Calculated properties

Q: What does PBE0-D3(BJ)//ωB97X-D3(BJ) give for the gas-phase dissociative ionization e⁻ + HN3 → N2H + N⁺ + 2 e⁻ (parent molecule: hydrazoic acid)?
A: The thermochemical onset at 0 K is 19.27 eV.

Task: estimate the LDA result for Lu/Ta co-substituted ZrO2 (monoclinic, P21/c) with cation fractions of 6.25% and 6.25%, respectively (fully relaxed Zr28Lu2Ta2O64 supercell, one special quasi-random structure) (remark: not checked against measurements).
Answer: minimum pseudocubic lattice parameter 5.083 Å, bpc (apc ≤ bpc ≤ cpc) 5.180 Å and length of the longest pseudocubic cell edge 5.236 Å

Q: What does transition-state theory on rev-vdW-DF2//r2SCAN+rVV10 give for the reaction C3H8Cl2NSi* + H* → C3H9Cl2NSi at a full inhibitor layer of trichloro(propyl)silane (bound by Si(nPr)Cl3 + H* → SiC3H7Cl2* + HCl; 2.6 per nm²) on amorphous Si3N4 with 4.3 NH2 and 4.3 NH per nm² (1.16 nm² cell) (remark: r2SCAN+rVV10 missed its lab check on layers' densities and losses; its edge-sharing tetrahedra may be unusually reactive; one patch of a glass that a learned potential made; other bonds change too; the slab has a lower form)?
A: The log10 of the rate constant of the reverse reaction in s⁻¹ at 250 °C is 6.3, the Arrhenius activation energy for product desorption into the gas phase at 250 °C is 0.75 eV and the decadic logarithm of the rate constant for release of the gaseous product from the surface in s⁻¹ at 250 °C is 11.0.

Task: estimate the ωB97M-V//ωB97X-D3(BJ) result for the gas-phase dissociation GaCpCl2⁺ (rearranged) → GaCl2⁺ + Cp (remark: not checked against measurements).
Answer: ΔE of dissociation at 0 K 2.22 eV

Q: What does PBEsol on HSE06 geometries give for a missing In atom in IGZO (InGaZnO4) (P2/m) (Ga and Zn ordered in rows, charge 0, spin 1/2, on the In site with 6 O at a mean 2.19 Å, about C1 symmetry, nucleus: Ga with 4 O at 1.80 to 1.97 Å, 2.31 Å from the atom with the most spin) (remark: the state is in doubt)?
A: The ⁶⁹Ga quadrupole coupling constant is 30.3 MHz and the Voronoi spin population of the atom is -0.001 electrons.

Task: estimate the HISS result for the complex formed by substitutional Ga and a C interstitial in c-silicon (net spin moment: 1 μB for charge 0, 0 μB for charge -1, metastable defect configuration for charge -1) (remark: such barriers missed their lab check, and real ones can be far lower).
Answer: classical barrier to electron trapping by the defect in charge state 0, from configuration-coordinate curves 0.00 eV and non-radiative electron-capture barrier by Marcus theory, starting from charge state 0 0.00 eV

Q: What does ωB97M-V//ωB97X-D3(BJ) give for the gas-phase ion-pair formation e⁻ + SnMeF → SnMe⁺ + F⁻ + e⁻ (remark: not checked against measurements)?
A: The thermochemical onset at 0 K is 8.47 eV.

Task: estimate the r2SCAN result for the complex formed by a C atom occupying an O lattice site and a Ta atom occupying a Hf lattice site in polar orthorhombic hafnium dioxide (Pca2_1) (charge -1, at a 4-fold site of O, C1 symmetry, local vibrational mode: the only one, mainly a stretch of Ta-C) (remark: its lab check passed, but had no case like this).
Answer: harmonic wavenumber ν̃ 945 cm-1 and harmonic frequency with ¹³C substituted for ¹²C at the defect C atom 913 cm-1

Q: What does r2SCAN+rVV10 give for a wurtzite Al0.86Sc0.14N(0001) thin-film capacitor with its top and bottom Mo(111) electrodes shorted together (t = 8 cation layers, ordered zigzag chains of minority cations, bcc Mo strained to film, monodomain, abrupt interfaces) (remark: the same calculation in HSE06 missed its lab check; the electrode is strained by up to 5.8%)?
A: The φBn at the interface where P points from the electrode into the film is 1.71 eV, the EC − EF at the interface that the polarisation points towards is 1.46 eV, the hole injection barrier at the electrode from which the polarization points away is 2.18 eV and the p-type SBH (polarization into the interface) is 2.43 eV.

Task: estimate the r2SCAN result for F at the coincidence interface of Cu(111) with Ta-terminated WC-type TaN(0001) (one solute atom per 0.66 nm², matched at 4:3 surface cells, rotated by 30°, TaN strained by -0.6% and -0.6%) (remark: this method missed its lab check; an idealized interface, with no sites tried inside the TaN; the two sides sheared, so it depends on the coverage; the host has moments that may be an artifact; the conductor would break within itself first).
Answer: Rice-Wang strengthening energy per solute atom (positive = strengthening, negative = embrittling), solute remaining on the TaN surface -3.68 eV and solute-induced change in the work of separation per unit area, with the solute left on the TaN fracture surface -0.89 J/m²

Task: estimate the r2SCAN ΔSCF on r2SCAN+rVV10 geometries result for a C atom (bonded to 3 H, and to 3 Ru of the surface) of intact adsorbed CH3 on clean Ru(0001) (at a coverage of 0.99/nm²).
Answer: EB(C 1s) (EF = 0, calibrated to one experimental line) 284.09 eV

Task: estimate the rev-vdW-DF2 on r2SCAN+rVV10 geometries result for the reaction Ge-O + H2 → Ge-H + H-O of one molecule with one Ge-O bond in GeO2 (amorphous) (at one Ge–O–Ge bridge of 114° chosen for a low-energy transition state and product, scissile bond 1.77 Å, 4 O around the attacked Ge, 2 Ge around the leaving O) (remark: the same calculation in r2SCAN+rVV10 missed its lab check on reaction energies; a learned potential made the glass; reducing the cations instead may be far more favourable).
Answer: ΔE_rxn (vs. free molecule + empty glass, negative = favourable) -0.77 eV

Q: What does r2SCAN give for hydrogen interstitial (H_i) in a-In-Ga-Zn-O with In:Ga:Zn = 2:1:3 (averaged over sites) (remark: a learned potential made the glass; not checked against measurements; some of its traps are shallow in r2SCAN, and may ionise in a larger cell)?
A: The energy of a hydroxyl with two nearby trapped electrons relative to the hydride in charge state -1 is -0.43 eV.

Task: estimate the HSE06 result for chlorine atom replacing sulfur in a free-standing GaS monolayer (remark: not checked against measurements).
Answer: neutral-defect formation energy versus Cl2(g) and α-S 1.40 eV

Q: What does RPBE//rev-vdW-DF2 give for AlO adsorbate on RuAl(100), Al-terminated (remark: the same calculation in rev-vdW-DF2 missed its lab check)?
A: The formation energy referenced to solid Al and gas-phase H2O and H2 is -0.80 eV.

Q: What does ωB97M-V//r2SCAN+rVV10 give for the reaction AlCl3(CO)* + 3 H* (on O) → Al vacancy holding 3 H + AlCl3(CO)(g) at a top Al atom (originally bonded to 3 O) on clean surface of amorphous Al2O3 (surface unit cell of 1.11 nm²) (remark: not checked against measurements; a state may be metastable; one patch of a glass that a learned potential made)?
A: The E_des(etch product) is 2.58 eV.

Q: What does r2SCAN give for Si_Zr–V_Zr defect complex in zirconium monosilicide (ZrSi) (Cmcm) (remark: not checked against measurements; a lower path may exist)?
A: The migration volume ΔVm along [010] is 7.5 Å³, the attempt frequency for hops along the b axis (Vineyard theory) is 5.7 THz and the magnitude of the imaginary frequency at the saddle point along b is 2.0 THz.

Q: What does HSE06 ΔSCF on r2SCAN geometries give for F on N's site next to Ge on Ga's site in wurtzite GaN (P63mc) (charge +1, atom: N with 3 Ga at 1.94 to 1.97 Å and 1 Ge at 1.98 Å, 2.0 Å from the defect) (remark: such values missed their lab check)?
A: The N 1s XPS chemical shift relative to the defect-free host is 0.35 eV.

Q: What does ωB97M-V/SMD//B3LYP-D4 give for the aqueous cleavage of the Si-Cl bond of SiCl(OH)2-Cl by acid hydrolysis with H3O⁺ (3 further explicit waters, etchant at 1 mol/L, associative path) (remark: this method missed its lab check; probably too high, as the hydronium must stay beside the bond)?
A: The ΔGRC relative to isolated reactants (T = 25 °C) is 31.7 kJ mol⁻¹, the Gibbs free energy of the first transition state (Si-O bond formation) relative to the separated reactants at 25 °C is 66.5 kJ mol⁻¹, the relative Gibbs energy of the intermediate adduct (25 °C, separated reactants taken as zero) is 58.6 kJ mol⁻¹, the ΔG_TS2 (Si-Cl breaking + H transfer, T = 25 °C, relative to the free reactants) is 61.6 kJ mol⁻¹ and the ΔG(separated reactants → product complex) at 25 °C is 27.4 kJ mol⁻¹.

Task: estimate the r2SCAN+rVV10 result for one palladium atom on an unsupported 1T-phase HfSe2 monolayer with one selenium vacancy on the upper side (remark: this method missed its lab check).
Answer: binding energy at the most stable site, relative to the free atom (positive = bound) 5.40 eV, saddle-point energy for permeation relative to the free atom -3.40 eV, adsorption energy at the most stable site relative to bulk Pd, negative if more stable than the bulk -0.96 eV, energy relative to bulk Pd at the transition state for passing through 1.04 eV, energy at the global minimum site vs. adatom on the pristine sheet -1.79 eV and transition-state energy for passing through the sheet, relative to an adatom on the pristine sheet 0.21 eV

Task: estimate the r2SCAN result for Cl on O's site in amorphous In-Zn oxide (In:Zn = 1:1) (at an O site originally bonded to Zn at 1.95 Å, In at 2.05 Å, In at 2.11 Å) (remark: a learned potential made the glass; not checked against measurements; one site in one model; includes a lasting rearrangement of the glass; in a larger cell the conduction band may take its electrons).
Answer: E_CBM - E(+/-) -1.29 eV

Q: What does r2SCAN + a Boltzmann size-effect model give for β-WB (Cmcm) (averaged over orientations, single crystal with fully diffuse surfaces) (remark: not checked against measurements; its bulk resistivity comes from a calculation that missed its lab check)?
A: The thin-film resistivity at 295 K and 5 nm thickness is 20.9 μΩ cm, the thin-film resistivity at 295 K and 10 nm thickness is 17.0 μΩ cm, the thin-film resistivity at 295 K and 20 nm thickness is 15.1 μΩ cm and the thin-film resistivity at 295 K and 50 nm thickness is 13.9 μΩ cm.

Q: What does r2SCAN-D4/SMD//B3LYP-D4 give for the breaking of the Si-Si bond by HF in aqueous solution (SiGe modeled as the cluster SiH(GeH3)(SiH3)-SiH3) (3 additional explicit water molecules, 1 M etchant, associative mechanism) (remark: this method missed its lab check)?
A: The ΔGRC relative to isolated reactants (T = 25 °C) is 30.4 kJ mol⁻¹, the relative Gibbs energy of the intermediate adduct (25 °C, separated reactants taken as zero) is 81.0 kJ mol⁻¹, the Gibbs energy ΔG of the second TS (silicon–silicon bond cleavage and hydrogen transfer) relative to the separate reactants at 25 °C is 122.2 kJ mol⁻¹ and the ΔG(separated reactants → product complex) at 25 °C is -19.6 kJ mol⁻¹.

Task: estimate the r2SCAN+rVV10 result for a perovskite (SrTiO3)_8 cell with Y occupying 2 of the Sr positions and 1 more left vacant (lowest arrangement found, stress-free, space group Pmm2, pseudocubic axes a ≤ b ≤ c) (remark: this method missed its lab check; the cell is polar, so this may be a frozen ferroelectric's response; omits the quantum motion that keeps real SrTiO3 non-polar).
Answer: wavenumber of the soft transverse optical phonon polarised along a 97 cm-1, soft-mode wavenumber along b 98 cm-1, soft-mode frequency along the c axis 171 cm-1, Δε_soft/ε_ion along a 0.21, fraction of the b-axis ionic permittivity due to the soft mode 0.22 and ratio of the soft-mode dielectric strength to the ionic permittivity along c 0.13